Simulation summary

Crystal	Space group	Case	Functional	Remark	Result
surface reaction AlClI$_{2}$_ads → AlI$_{2}$_ads + Cl_ads on RhAl(110), Al/Rh termination	-	-	harmonic transition-state theory on rev-vdW-DF2	this method missed its lab check on barriers; the saddle has no imaginary mode on a rigid slab	base-10 logarithm of the reactive sticking coefficient at 300 °C 0.0
aqueous cleavage of the In-O bond of In(OH)2(H2O)-OGa(OH)2(H2O) (a cluster model of an oxide of In, Ga, Zn or Sn, such as IGZO or ITO) by H3PO4	-	3 additional explicit waters, etchant concentration 1 mol/L, via initial coordination of the entering group to the metal	PBE0-D3(BJ)/SMD//B3LYP-D4	this method missed its lab check; the change with temperature is unreliable; the metal has fewer neighbors than in many solids, so may react far more easily than its film; the metal may hold too few waters; ωB97M-V's barriers on metals are below measured ones; forms with a further bridge, which can be much lower, were left out	log₁₀(k$_{TST}$/s⁻¹) per bond (80 °C, [etchant] = 1 M) 7.0; log₁₀(k$_{TST}$/s⁻¹) per bond (160 °C, [etchant] = 1 M) 8.1
HfCl$_{4}$ on the bare MgO(100) surface	-	non-dissociative adsorption, θ = 0.71 nm⁻²	RPA@PBEsol//r2SCAN+rVV10	not checked against measurements; a bond of the surface opens	binding energy to the surface (negative if bound) -2.13 eV
bare Pt(111)	-	reaction Mo(NMe2)4 → Mo(NMe2)3* + NMe2* (Mo(NMe2)4 = tetrakis(dimethylamido)molybdenum), 1.07 nm² cell	r2SCAN+rVV10	this method missed its lab check on barriers; a higher saddle may lie on the way; crowded by its periodic images; its electronic state is in doubt; other bonds change too	activation barrier from the adsorbed state 0.60 eV; saddle-point energy relative to the isolated reactants -3.73 eV
aqueous reaction of water with the SiO$_{2}$ model cluster Si(OH)F$_{2}$-OSiH$_{3}$ that breaks the Si–O bond	-	in neat water with 3 additional explicit waters, associative route	ωB97M-V/SMD//B3LYP-D4	this method missed its lab check; the change with temperature is unreliable	largest free energy barrier at 80 °C measured from the reactants or any preceding minimum 50.2 kJ mol⁻¹; log₁₀(k$_{TST}$/s⁻¹) per bond (pure H₂O, 80 °C) 5.4; largest free energy barrier at 160 °C measured from the reactants or any preceding minimum 63.5 kJ mol⁻¹; log₁₀(k$_{TST}$/s⁻¹) per bond (pure H₂O, 160 °C) 5.3
W(110) (clean surface)	-	reaction HfCl4 → HfCl3* + Cl* at a full inhibitor layer of p-toluidine (bound by toluidine → C7H8N* + ½ H2; 2.0 per nm²), A = 1.48 nm², P = 10 Pa	transition-state theory on optB88-vdW//r2SCAN+rVV10	not checked against measurements; an unconfirmed saddle; the product can fall back, so it assumes a further step that takes 1 s; with estimated vibrations	log10 of the net turnover frequency in s⁻¹ at 150 °C, neglecting competing reactions -8.3; log10 of the net turnover frequency in s⁻¹ at 250 °C, neglecting competing reactions -8.7; log10 of the net turnover frequency in s⁻¹ at 350 °C, neglecting competing reactions -9.5
low-density amorphous InGaZnO$_{4}$ (5.53 g/cm³)	-	O atom (bonded to 2 In, 1 Ga and 1 Zn; 3.04 Å from the defect) at an O vacancy holding one H (charge -1; as H on metal; the missing O was bonded to 1 In, 1 Ga and 2 Zn; nearest metals Zn at 1.9 Å, Ga at 1.9 Å, In at 2.3 Å, Zn at 2.4 Å and Ga at 3.5 Å)	LAK on r2SCAN geometries	such values missed their lab check; a learned potential made the glass; it may ionize in a larger cell; metals trap two of the electrons, and in HSE06 such forms are almost never as stable as charge +1	NQCC C_Q for ¹⁷O -3.51 MHz
reaction Ru(C6H6)(chd)* → Ru(cyclo[CCHCHCHCHCH])(chd)* + H* on Ru(0001) precovered with 7.5 H per nm²	-	1.59 nm² cell, chd: 1,3-cyclohexadiene	harmonic transition-state theory on RPBE//rev-vdW-DF2	any barrier to entering the layer is left out; may be too fast, as any rise to the separated fragments isn't counted	log10 of the reactive sticking coefficient at 300 °C, neglecting site blocking by the layer -12.2
graphene-supported single Rh adatom	-	-	transition-state theory on r2SCAN+rVV10	this method missed its lab check on barriers	jump rate per path along the easiest diffusion direction at 25 °C 1.2e+10 s⁻¹; jump rate per path along the easiest diffusion direction at 100 °C 3.2e+10 s⁻¹
ZnTe	F$\bar{4}$3m	phosphorus incorporated on the zinc sublattice, at the chemical-potential limit giving the lowest formation energy, Δμ(P) = 0 eV, Δμ(Zn) = -1.07 eV (elemental references)	r2SCAN+rVV10 with HSE06 band edges	not checked against measurements	defect formation energy at the valence band maximum (q = +1) 1.18 eV; defect formation energy at the valence band maximum (q = 0) 2.28 eV; defect formation energy at the valence band maximum (q = -1) 3.94 eV; defect formation energy at the valence band maximum (q = -2) 5.64 eV; defect formation energy at the valence band maximum (q = -3) 7.67 eV; formation energy with the Fermi level at midgap 2.28 eV
(101) surface of α-cristobalite SiO$_{2}$ with a single-silanol density of 4.9 nm⁻²	-	surface O atom (bonded to Si, and to Al of the adsorbate; 0.3 Å below the adsorbate-free surface's top heavy atom) beside the adsorbed product of the step O-AlMe(OiPr)* + H → O-Al(OiPr)* + CH4 (earlier: AlMe2(OiPr) monomer binds at O-H and loses Me as CH4), 0.61 nm⁻² coverage	r2SCAN+rVV10	the product may have lower forms	O–Si bond length 1.59 Å; d(O–Al_ads) 1.73 Å
F substituted for one Ta atom 3.7 Å beneath the N-terminated (10$\bar{1}$1) surface of ε-TaN	-	F displaced from the lattice site after relaxation	BEEF-vdW on rescaled rev-vdW-DF2 geometries	the same calculation in rev-vdW-DF2 missed its lab check on pure metals; metastable, as a structure with a displaced host atom lies lower	substitution energy ΔE$_{sub}$ (F source: HF gas minus 0.5 H$_{2}$, Ta sink: solid Ta) 3.40 eV
amorphous HfO$_{2}$ surface with an OH density of 6.7 nm⁻²	-	reaction O-H* + HfCp(OMe)3 → O-Hf(C5H5)(OMe)2* + MeOH (HfCp(OMe)3 = (cyclopentadienyl)trimethoxohafnium) at a full inhibitor layer of bis(dimethylamino)dimethylsilane (bound by SiMe2(NMe2)2 + H* → SiC4H12N* + C2H7N; 1.7 per nm²), less one molecule per cell,, A = 1.19 nm², P = 10 Pa	transition-state theory on optB88-vdW//r2SCAN+rVV10	not checked against measurements; one patch of a glass that a learned potential made; with estimated vibrations	Arrhenius E$_{a}$ of the reaction from the adsorbed state at 250 °C 0.42 eV; log10 k$_{fwd}$ (k$_{fwd}$ in s⁻¹, adsorbed reactant) at 250 °C 9.1; base-10 logarithm of the reverse rate coefficient in s⁻¹ at 250 °C 12.9; decadic logarithm of the reaction probability per incident molecule at 250 °C 0.0
CHNH$_{2}$ on Si-terminated HfSi(210) (b < c < a setting)	-	-	RPBE//rev-vdW-DF2	the same calculation in rev-vdW-DF2 missed its lab check	energy of formation from CH$_{4}$(g), NH$_{3}$(g) and H$_{2}$(g) 1.40 eV
surface reaction CH$_{3}$C(CH$_{2}$)N_ads → CH$_{2}$C(CH$_{2}$)N_ads + H_ads on NiSi(111), Ni/Si termination	-	-	optB88-vdW//rev-vdW-DF2	the same calculation in rev-vdW-DF2 missed its lab check	energy barrier for the surface reaction from the adsorbed initial state 1.14 eV
ion-pair production in the gas phase (e + BiBr$_{2}$ → BiBr⁺ + Br⁻ + e)	-	-	ωB97M-V//ωB97X-D3(BJ)	not checked against measurements	0 K thermochemical threshold energy 7.00 eV
vapor-phase HfF$_{4}$(NH$_{3}$) splitting into neutral HfF$_{4}$ and NH$_{3}$ fragments	-	-	ωB97M-V//ωB97X-D3(BJ)	not checked against measurements	D_0 1.03 eV
NbN	Fm-3m	in tension along [100], other stresses relaxed	RPBE	the same calculation in r2SCAN missed its lab check; in r2SCAN the structure is unstable, or nearly so, even before it's strained; earlier instabilities weren't tested	theoretical tensile strength, taken at the first true-stress peak 25.3 GPa
Ir(111) surface with a 1/4 ML (2×2) oxygen overlayer in fcc hollow sites	-	C atom (bonded to 3 C and Ru; one of 2 alike) of intact adsorbed Ru(EtCp)2, 0.98 nm⁻² coverage	RPBE ΔSCF on r2SCAN+rVV10 geometries	its lab check passed, but had no case like this; partly dissociated, with a bond stretched by over 18%; the hole is probably overscreened in this small cell	C 1s core-level binding energy relative to E$_{F}$ (calibrated against one experimental peak) 285.02 eV
clean α-Al$_{2}$O$_{3}$(0001)	-	surface Al atom (bonded to 3 O, and to F of the adsorbate; 0.2 Å above the adsorbate-free surface's top heavy atom; one of 2 alike) beside intact adsorbed hexafluoroacetylacetone (enol), 0.73 nm⁻² coverage	r2SCAN ΔSCF on r2SCAN+rVV10 geometries	its lab check passed, but had no case like this; at best metastable, as a reacted form is lower; a bond of the surface opens	XPS chemical shift of Al 2p3/2 from the substrate component 0.32 eV; Al 2p3/2 initial-state shift vs. the substrate line -0.13 eV; Al 2p3/2 XPS shift due to final-state effects, measured from the substrate's own peak 0.45 eV
a-In–Ga–Zn–O with cation ratio In:Ga:Zn = 1:3:2	-	O atom (bonded to 2 Ga and 1 Zn; 3.37 Å from the defect) at interstitial H (charge -1; as H on metal; nearest metals Zn at 1.7 Å, Zn at 1.7 Å, Ga at 2.8 Å, Ga at 3.0 Å and Ga at 3.4 Å)	r2SCAN	such values missed their lab check; a learned potential made the glass; usually not the lowest form at this charge	NQCC C_Q for ¹⁷O 6.21 MHz; η$_{Q}$ 0.31
Mo(110), with half a layer of O in threefold hollows (2×1)	-	surface Mo atom (bonded to 2 O and 10 Mo, and to S of the adsorbate; 1.1 Å below the adsorbate-free surface's top heavy atom) beside reacted H2S (split into SH (on Mo) and H (on Mo)), coverage 0.89 per nm²	RPBE ΔSCF on r2SCAN+rVV10 geometries	other products may be lower	Mo 3d5/2 core-level binding energy relative to E$_{F}$ (calibrated against one experimental peak) 228.25 eV; XPS chemical shift of Mo 3d5/2 from the substrate component 0.35 eV
beta-Si$_{3}$N$_{4}$	-	hydrogen in an interstitial position paired with hydrogen in an interstitial position, charge 0, atom: Si with 4 N at 1.73 to 1.74 Å, 3.7 Å from the defect	r2SCAN	-	net Bader charge on Si in the ground state 3.08 e; Δq$_{Bader}$(Si) relative to the pristine bulk 0.00 e
reaction W(CO)$_{2}$(PH$_{3}$)(g) + e⁻ → W(CO)$_{2}$⁻(g) + PH$_{3}$(g)	-	-	r2SCAN-D4//ωB97X-D3(BJ)	not checked against measurements	0 K thermochemical threshold energy 0.38 eV
gas-phase reaction MoEt4 → MoHEt3 + C2H4	-	-	transition-state theory on CCSD(T)//PBE0-D3(BJ)	not checked against measurements	log10 of the first-order rate coefficient at the high-pressure limit, in s⁻¹, at 200 °C -2.8; log10 of the first-order rate coefficient at the high-pressure limit, in s⁻¹, at 300 °C -0.2; log10 of the first-order rate coefficient at the high-pressure limit, in s⁻¹, at 400 °C 1.7
a-In–Ga–Zn–O with cation ratio In:Ga:Zn = 1:1:4	-	mean spectrum of 32 random O atoms, free of defects, 1 eV spectral broadening, measured ZnO peak used as the energy calibration standard	LAK with a full core hole on r2SCAN geometries	not checked against measurements; a learned potential made the glass	O K-edge XANES peak cross-section (only peak) 0.93 Mb
a-In–Ga–Zn–O with cation ratio In:Ga:Zn = 2:1:3	-	O atom (bonded to 2 In, 1 Ga and 1 Zn; 3.87 Å from the defect) at interstitial H (charge -1; as a hydroxyl; nearest metals Zn at 2.4 Å, Zn at 2.5 Å, In at 2.6 Å, In at 2.6 Å and In at 2.7 Å)	r2SCAN	such values missed their lab check; a learned potential made the glass; metals trap two of the electrons, and in HSE06 such forms are almost never as stable as charge +1; includes a lasting rearrangement of the glass	NQCC C_Q for ¹⁷O -1.20 MHz; η$_{Q}$ 0.55
Ge dangling-bond defect (three Si nearest neighbors) near the interface of SiO$_{2}$ with (001)-oriented relaxed Si$_{0.75}$Ge$_{0.25}$	-	within Si$_{0.75}$Ge$_{0.25}$, 0.6 Å from interface no. 2	TASK	one site in one model; the same calculation in HSE06 failed its lab check on Si and SiC	spacing of the (q/q−1) and (q+1/q) charge transition levels, U_eff = ε(q/q−1) − ε(q+1/q), at q = 0 1.09 eV
wurtzite Al$_{0.75}$Sc$_{0.25}$N alloyed with B at 8.33% of the cation sites	-	(0001) film with ε$_{xx}$ = ε$_{yy}$ = -1% in the film plane, one Al$_{32}$Sc$_{12}$B$_{4}$N$_{48}$ SQS supercell, all dipoles reversed together via the layered hexagonal structure	HSE06 on r2SCAN+rVV10 geometries	-	theoretical bandgap energy (at the transition state) 2.99 eV
(111) intrinsic stacking fault in a random fcc Ag$_{0.5}$Au$_{0.5}$ alloy	-	before any segregation	PBEsol on r2SCAN geometries	the same calculation in r2SCAN missed its lab check	areal fault energy 29.2 mJ/m²
the gas-phase dissociation IrH(CO)4⁺ → IrH(CO)3⁺ + CO	-	-	ωB97M-V//ωB97X-D3(BJ)	not checked against measurements; far from the other functionals	ΔE$_{diss}$(0 K) 1.38 eV
InN	P6$_{3}$mc	As_N at the (0001) I1 stacking fault, q = 0	r2SCAN	not checked against measurements	ΔE$_{seg}$ (site adjacent to the fault plane, nearest position, negative = segregation favored) -0.086 eV; change in fault energy per 1% of sites, estimated for a dilute random solid solution -1.0 mJ/m²